Computed values

Compound & Case & Theory & Remark & C_Q (e²qQ/h) of ⁷¹Ga [MHz] & EFG asymmetry parameter η \\
\hline
low-density non-crystalline InGaZnO4 (mass density 5.53 g/cm³) & Ga atom (bonded to 4 O; 3.36 Å from the defect) at interstitial H (charge -1; as a hydroxyl; nearest metals Zn at 2.3 Å, Zn at 2.4 Å, Ga at 3.0 Å, In at 3.0 Å and Zn at 3.0 Å) & r²SCAN & such values missed their lab check; a learned potential made the glass; metals trap two of the electrons, and in HSE06 such forms are almost never as stable as charge +1; includes a lasting rearrangement of the glass & 13.9 & 0.67 \\